{"formula": "hydrolytic Si–N scission mediated by aqueous H3PO4 in a Si(NH2)3-NHSi(OH)3 cluster representing silicon nitride", "case": "3 further explicit waters, etchant at 1 mol/L, associative path", "xc": "B3LYP-D4/C-PCM", "remark": "this method missed its lab check; probably overstates the barrier, as another protonated group would leave first; another path, with a much lower barrier, may be taken instead; ωB97M-V's Si-N barriers are far below those from measured etch rates", "Gibbs energy rise at 25 °C (between the two points that set ωB97M-V's barrier) [kJ/mol]": 69.6}
{"formula": "aqueous cleavage of the Si-Cl bond of Si(OSiH3)2(OH)-Cl (a cluster model of SiO2 with leftover Cl) by F⁻", "case": "3 further explicit waters, etchant at 1 mol/L, associative path", "xc": "B3LYP-D4/C-PCM", "remark": "this method missed its lab check", "Gibbs energy rise at 25 °C (between the two points that set ωB97M-V's barrier) [kJ/mol]": 46.1}
{"formula": "the aqueous cleavage of the Si-N bond of Si(CH3)2(NH2)-NHSiH3 (a cluster model of SiCN) by H3PO4", "case": "3 further explicit waters, etchant at 1 mol/L, associative path", "xc": "B3LYP-D4/C-PCM", "remark": "this method missed its lab check; ωB97M-V's Si-N barriers are far below those from measured etch rates", "Gibbs energy rise at 25 °C (between the two points that set ωB97M-V's barrier) [kJ/mol]": 39.8}
{"formula": "rupture of the Ge–H bond in Ge(GeH3)3-H (a cluster representing germanium) on reaction with HF2⁻ in aqueous medium", "case": "3 further explicit waters, etchant at 1 mol/L, direct path with no adduct", "xc": "B3LYP-D4/C-PCM", "remark": "this method missed its lab check; ωB97M-V's barriers for Ge and SiGe are far above those from measured etch rates", "Gibbs energy rise at 25 °C (between the two points that set ωB97M-V's barrier) [kJ/mol]": 138.5}
{"formula": "aqueous cleavage of the B-O bond of [B(OH)2F-OSiH3]⁻ (a cluster model of borosilicate glass) by water (helped by H3PO4)", "case": "3 further explicit waters, etchant at 1 mol/L, dissociative path", "xc": "B3LYP-D4/C-PCM", "remark": "this method missed its lab check", "Gibbs energy rise at 25 °C (between the two points that set ωB97M-V's barrier) [kJ/mol]": 31.5}
{"formula": "aqueous-phase peroxyacetic acid oxidation of the Si-H bond in a Si(GeH3)2(SiH3)-H cluster representing SiGe", "case": "3 further explicit waters, etchant at 1 mol/L, one-step oxidation", "xc": "B3LYP-D4/C-PCM", "remark": "this method missed its lab check; B3LYP-D4 and ωB97M-V disagree, so the saddle may be misplaced", "Gibbs energy rise at 25 °C (between the two points that set ωB97M-V's barrier) [kJ/mol]": 100.4}
{"formula": "splitting of the silicon model compound Si(OH)3-SiH3 at the Si-Si bond by the OH⁻ anion in water", "case": "4 further explicit waters, etchant at 1 mol/L, associative path", "xc": "B3LYP-D4/C-PCM", "remark": "this method missed its lab check", "Gibbs energy rise at 25 °C (between the two points that set ωB97M-V's barrier) [kJ/mol]": 69.6}
{"formula": "H3PO4-mediated Si–N bond scission in the SiCN model cluster Si(CH2SiH3)(OH)2-NHSiH3 in water", "case": "3 further explicit waters, etchant at 1 mol/L, associative path", "xc": "B3LYP-D4/C-PCM", "remark": "this method missed its lab check; ωB97M-V's Si-N barriers are far below those from measured etch rates", "Gibbs energy rise at 25 °C (between the two points that set ωB97M-V's barrier) [kJ/mol]": 37.1}
{"formula": "aqueous-phase Ge–N bond scission by F⁻ in the model cluster Ge(OH)3-NHGe(OH)3 for the oxidised surface of germanium nitride", "case": "3 further explicit waters, etchant at 1 mol/L, associative path", "xc": "B3LYP-D4/C-PCM", "remark": "this method missed its lab check", "Gibbs energy rise at 25 °C (between the two points that set ωB97M-V's barrier) [kJ/mol]": 48.4}
{"formula": "breaking of the Si-N bond by OH⁻(aq) in SiN_x modeled as the cluster Si(OH)3-NHSiH3", "case": "3 further explicit waters, etchant at 1 mol/L, associative path", "xc": "B3LYP-D4/C-PCM", "remark": "this method missed its lab check; ωB97M-V's Si-N barriers are far below those from measured etch rates", "Gibbs energy rise at 25 °C (between the two points that set ωB97M-V's barrier) [kJ/mol]": 75.8}
{"formula": "hydrolytic cleavage of the indium–arsenic bond of the InAs model compound In(OH)2(H2O)-AsH2 facilitated by aqueous NH3", "case": "3 further explicit waters, etchant at 1 mol/L, a path on which the metal first binds the new group", "xc": "B3LYP-D4/C-PCM", "remark": "this method missed its lab check; the metal has fewer neighbors than in many solids, so may react far more easily than its film; the metal may hold too few waters; ωB97M-V's barriers on metals are below measured ones", "Gibbs energy rise at 25 °C (between the two points that set ωB97M-V's barrier) [kJ/mol]": 110.7}
{"formula": "oxidation of the Si-Si bond in the silicon cluster model Si(SiH3)(OH)2-SiH3 by aqueous H2O2/HCl", "case": "3 further explicit waters, etchant at 1 mol/L, its parts already together, multistep oxidation", "xc": "B3LYP-D4/C-PCM", "remark": "this method missed its lab check", "Gibbs energy rise at 25 °C (between the two points that set ωB97M-V's barrier) [kJ/mol]": 69.2}
{"formula": "aqueous cleavage of the Si-H bond of Si(NH2)3-H (a cluster model of hydrogen-rich nitride or polysilazane) by OH⁻", "case": "3 further explicit waters, etchant at 1 mol/L, associative path", "xc": "B3LYP-D4/C-PCM", "remark": "this method missed its lab check", "Gibbs energy rise at 25 °C (between the two points that set ωB97M-V's barrier) [kJ/mol]": 69.9}
{"formula": "the aqueous cleavage of the Sn-O bond of Sn(OH)3-OIn(OH)2(H2O) (a cluster model of an oxide of In, Ga, Zn or Sn, such as IGZO or ITO) by H3PO4", "case": "3 further explicit waters, etchant at 1 mol/L, a path on which the metal first binds the new group", "xc": "B3LYP-D4/C-PCM", "remark": "this method missed its lab check; the metal has fewer neighbors than in many solids, so may react far more easily than its film; the metal may hold too few waters; ωB97M-V's barriers on metals are below measured ones; forms with a further bridge, which can be much lower, were left out", "Gibbs energy rise at 25 °C (between the two points that set ωB97M-V's barrier) [kJ/mol]": 67.2}
{"formula": "hydrolytic cleavage of the silicon–oxygen bond of the SiO2 model compound Si(OH)3-OSiF3 facilitated by aqueous H3PO4", "case": "3 further explicit waters, etchant at 1 mol/L, associative path", "xc": "B3LYP-D4/C-PCM", "remark": "this method missed its lab check", "Gibbs energy rise at 25 °C (between the two points that set ωB97M-V's barrier) [kJ/mol]": 68.3}
{"formula": "aqueous oxidation of the Si-As bond of Si(OH)3-AsH2 (a cluster model of arsenic-doped silicon) by peracetic acid", "case": "3 further explicit waters, etchant at 1 mol/L, multistep oxidation", "xc": "B3LYP-D4/C-PCM", "remark": "this method missed its lab check; B3LYP-D4 and ωB97M-V disagree, so the saddle may be misplaced", "Gibbs energy rise at 25 °C (between the two points that set ωB97M-V's barrier) [kJ/mol]": 48.7}